SCAN gives a sheet of GeBi2Te4 a calculated smallest direct gap of 0.631 eV.

HSE06@PBE predicts that orthorhombic Al5InSb6 (C222, orthorhombic) (+3.6% uniaxial strain along [100]) has a calculated band gap of 1.5 eV.